Calculated properties

With HSE06 hybrid DFT, we obtain for B8P6SbAs in #38 (ε_[001] = -2.4%, uniaxial) a calculated direct band gap of 1.580 eV, a hole effective mass m_h* harmonically averaged over directions of 0.302 mₑ, an E_strain of 6.862 meV atom⁻¹ and a stress along the uniaxial loading direction (positive for tension) of -7.208 GPa.